DFT results

With HISS, we obtain for H interstitial in amorphous InGaZnO4 (number of atoms: 168, sample index: 8, Fermi level: CBM, reference: ½H2) (remark: a learned potential made the glass; the activation energy is too high, to judge by measurements; corrected for the glass's own relaxation) a lowest formation energy plus long-range migration barrier (charge +1) of 0.68 eV. Calculations on H interstitial in an amorphous In-Zn mixed oxide (In:Zn = 5:1 by moles of metal) (averaged over samples, Fermi level at E_C, chemical potential from ½H2) with DD-PBE0 (remark: a learned potential made the glass; the activation energy is too high, to judge by measurements; some of HISS's saddles weren't converged) yield a lowest formation energy plus long-range migration barrier (charge +1) of -0.10 eV.